Computed values

Within r2SCAN, Ba3Ta5O15 [#127] is found to have a calculated VBM–CBM gap of 0.00 eV.

Within r2SCAN+rVV10, Ba2HgAs2 [#139] is found to have a calculated VBM–CBM gap of 0.24 eV.